Task: estimate the PBEsol result for the band of the rock of CH3 bonded to Al and Mo (the higher in wavenumber of 2 such; one mode per cell) at the reacting site after the step AlMe3 → AlMe2* + Me* on clean Mo(110) (cell area 1.1 nm²) (remark: such values missed their lab check in r2SCAN+rVV10; the product may have lower forms).
Answer: harmonic frequency 620 1/cm

Q: What does PBEsol give for the band of the Si-O stretch of OH bonded to Si (mixed with the bend of OH bonded to Si; motion of the slab's own bonds; the higher in wavenumber of 2 such; one mode per cell) at the reacting site before the step O-SiHCl2* + H2O → O-SiHCl(OH)* + HCl (earlier: SiHCl3 binds at O-H and loses Cl as HCl) on amorphous SiO2 with 4.1 OH per nm² (1.5 nm² cell) (remark: such values missed their lab check in r2SCAN+rVV10; one small patch, and a learned potential made the glass)?
A: The harmonic frequency is 1062 1/cm.

Q: What does r²SCAN+rVV10 give for the band of the Si-O stretch of OH bonded to Si (the lower in wavenumber of 2 such; 3 modes per cell) at the reacting site after the step O-H* + Hf(NMe2)4 → O-Hf(NMe2)3* + HNMe2 on OH-terminated 4H-SiC(0001) (one OH per surface Si atom) (cell area 1.0 nm²) (remark: an idealized termination; the product may have lower forms)?
A: The intensity-weighted average harmonic wavenumber is 865 1/cm and the harmonic band position after H → D exchange is 872 1/cm.

Task: estimate the rev-vdW-DF2 result for the band of the rock of CH3 bonded to N (mixed with the antisymmetric N-C stretch of CH3 bonded to N; the 4th highest in wavenumber of 4 such; one mode per cell) at the reacting site after the step N-H* + SiMe3(NMe2) → N-SiMe2(NMe2)* + CH4 on β-Si3N4(0001) with NH2 and NH coverages of 6.0 and 6.0 nm⁻² (cell area 1.5 nm²) (remark: such values missed their lab check in r2SCAN+rVV10; the product may have lower forms).
Answer: harmonic frequency 1046 1/cm

Task: estimate the PBEsol at r²SCAN's lattice result for the Si_Hf–V_O complex in o-hafnium(IV) oxide (Pca2_1, no. 29) (charge +2, at a 3-fold site of O, C1 symmetry, local vibrational mode: the highest of 2, mainly a stretch of O-Si) (remark: its lab check passed, but had no case like this; the structure may be metastable in r2SCAN).
Answer: harmonic vibrational frequency 809 1/cm

Task: estimate the RPBE at r²SCAN's lattice result for the Hf_Zr–N_O complex in monoclinic zirconium(IV) oxide (charge +2, at a 3-fold site of O, C1 symmetry, local vibrational mode: the only one, mainly a stretch of O-N) (remark: its lab check passed, but had no case like this).
Answer: harmonic vibrational frequency 976 1/cm

Q: What does RPBE at r²SCAN's lattice give for the F_O–N_O complex in tetragonal rutile tin(IV) oxide (charge 0, C2v symmetry, local vibrational mode: the 3rd highest of 3, in a phonon gap) (remark: its lab check passed, but had no case like this)?
A: The harmonic vibrational frequency is 427 1/cm.

Q: What does r²SCAN+rVV10 give for the band of the Si-H stretch of SiH bonded to Ge and two Si (one mode per cell) beside the reacting site before the step PH3(g) → PH2* + H* (at two bonded surface atoms (bare Ge and bare Ge)) on otherwise H-saturated Si(110) surface (cell area 1.3 nm²)?
A: The harmonic frequency is 2129 1/cm, the 0→1 transition wavenumber (Morse oscillator estimate) is 2048 1/cm and the harmonic band position after H → D exchange is 1531 1/cm.

Q: What does RPBE at r²SCAN's lattice give for the C_Al–C_O complex in α-aluminum(III) oxide (charge 0, C1 symmetry, local vibrational mode: the 3rd highest of 3) (remark: its lab check passed, but had no case like this)?
A: The harmonic vibrational frequency is 955 1/cm.

Task: estimate the r²SCAN result for the N_Ge–Si_Ge complex in germanium-I (at the measured lattice, charge -1, Cs symmetry, local vibrational mode: the 5th highest of 5, an asymmetric Ge-Si-Ge stretch).
Answer: harmonic vibrational frequency 333 1/cm, harmonic LVM frequency ω with ³⁰Si instead of ²⁸Si as the defect Si atom 325 1/cm and harmonic vibrational frequency with the defect's ¹⁴N replaced by ¹⁵N 333 1/cm

Task: estimate the r²SCAN+rVV10 result for the band of the twist of SiH2 bonded to N and O (one mode per cell) at the reacting site before the step O-H* + O-SiH2(NEt2)* → (O)2SiH2* + HNEt2 (earlier: SiH2(NEt2)2 binds at O-H and loses NEt2 as HNEt2) on amorphous InGaZnO4 with 6.9 OH per nm² (1.2 nm² cell) (remark: such values missed their lab check in r2SCAN+rVV10; one small patch, and a learned potential made the glass).
Answer: harmonic frequency 840 1/cm

Q: What does RPBE at r²SCAN's lattice give for B on Al's site next to Ge on Al's site in wurtzite AlN (P63mc) (charge +1, Cs symmetry, local vibrational mode: the highest of 2, mostly of atoms other than the defect's B, in a phonon gap) (remark: its lab check passed, but had no case like this)?
A: The harmonic vibrational frequency is 607 1/cm.

Q: What does RPBE at r²SCAN's lattice give for the O_P–Si_Ga complex in zinc-blende gallium monophosphide (charge 0, Cs symmetry, local vibrational mode: the highest of 6, shared by the defect's Si and O)?
A: The harmonic mode frequency ω (64-site supercell, Brillouin zone sampled at one point) is 834 1/cm.

Task: estimate the r²SCAN result for the Sc_Mg–H_i complex in magnesium monoxide (MgO) (Fm-3m, no. 225) (charge 0, C3v symmetry, local vibrational mode: the 2nd highest of 2, 2-fold degenerate).
Answer: harmonic vibrational frequency 1601 1/cm and harmonic frequency with the defect's H replaced by D 1154 1/cm

Task: estimate the PBEsol result for the band of the symmetric Ga-N stretch of NH bonded to three Ga (7 modes per cell) on GaN(10-10) with 1 ML OH atop surface Ga and 1 ML H atop surface N (one per site) (cell area 1.0 nm²) (remark: less sure, as it couples to atoms that were held).
Answer: intensity-weighted average harmonic wavenumber 488 1/cm

Q: What does HSE06 at r²SCAN's lattice give for the H_i–H_i complex in zirconium(IV) silicate (ZrSiO4) (I4_1/amd, no. 141) (charge 0, C2 symmetry, local vibrational mode: the highest of 2, mainly a stretch of H-H)?
A: The harmonic vibrational frequency is 4436 1/cm.